Computed values

Q: What does DFT-HSE06 give for the Ca_Ga–Zn_Ga center in β-Ga₂O₃ (remark: the host may rearrange around Ca_Ga–Zn_Ga(+1))?
A: The net magnetic moment of the defect with charge +1 is 3 Bohr magnetons.

Q: What does r2SCAN with HSE06 band edges give for Cl_O in ScVO₂(SeO₃)₂ [P2₁/c, #14] (4e (0.42, 0.06, 0.13), under optimal growth conditions for forming this defect)?
A: The defect formation energy at mid-gap is 1.07 eV.

Task: estimate the r2SCAN with HSE06 band edges result for O on As's site in Al2AsP [P-4m2] (in the growth that favours it most).
Answer: E_form at the VBM (q = +1) 1.29 eV and E_form at the VBM (q = -1) 4.42 eV

Q: What does DFT-HSE06 give for the (101) surface of SrAgSF [P4/nmm] (ending in S over AgF, from the bulk band edges)?
A: The IP is 5.81 eV.

Task: estimate the DFT-r2SCAN result for a (001)-oriented surface of ScPtGa₂ intermetallic [Cmcm, #63] (outermost layer Ga, subsurface ScPt).
Answer: electron work function 4.30 eV

Task: estimate the r2SCAN with HSE06 band edges result for Cu_Al in silver copper aluminum sulfide (AgCuAl₂S₄) [I-42m, #121] (Δμ at the growth limit of lowest defect ΔHf).
Answer: defect formation energy at mid-gap -0.01 eV

Task: estimate the r2SCAN+U result for MnSiF₆ (0001) [R-3, #148] (outermost layer half a layer of Mn, subsurface 3 F).
Answer: surface energy γ 0.71 J/m²

Task: estimate the r2SCAN with HSE06 band edges result for N on S's site in Cu3AsS4 [I-42m] (in the growth that favours it most) (remark: further charges may be stable).
Answer: E_form at the VBM (q = -1) 3.47 eV

Q: What does DFT-r2SCAN give for C on O's site next to a vacancy of O in monoclinic ZrO2 [P21/c]?
A: The energy of the lowest-lying structure found with net charge 0 and pair distance 3.6 Å, referenced to the closest pair is 0.99 eV, the energy of the lowest-lying structure found with net charge 0 and pair distance 4.04 Å, referenced to the closest pair is 0.58 eV, the energy of the lowest-lying structure found with net charge 0 and pair distance 4.05 Å, referenced to the closest pair is 0.87 eV, the energy of the lowest-lying structure found with net charge 0 and pair distance 4.2 Å, referenced to the closest pair is 0.87 eV, the energy of the lowest-lying structure found with net charge 0 and pair distance 4.3 Å, referenced to the closest pair is 0.54 eV and the energy of the lowest-lying structure found with net charge 0 and pair distance 4.64 Å, referenced to the closest pair is 0.98 eV.

Task: estimate the r2SCAN with HSE06 band edges result for Li_Sr in strontium gallium nitride (Sr₃GaN₃) [P6₃/m, #176].
Answer: free-to-bound emission linewidth at 300 K (electron capture in charge state 0) 0.33 eV

Q: What does DFT-HSE06 give for vacancy-assisted diffusion of substitutional S on Si sites in 4H-SiC (1+ charge state, unpaired electrons: 1) (remark: this method missed its lab check)?
A: The migration energy within the (0 0 1) plane is 6.19 eV.

Task: estimate the RPA+ on r2SCAN's orbitals result for Ti hopping between interstitial positions in Si (neutral charge state, unpaired electrons: 2) (remark: r2SCAN's gap at that k-point is only 0.39 eV in one structure, and the RPA is unsure at small gaps).
Answer: E_mig for diffusion in three dimensions 1.92 eV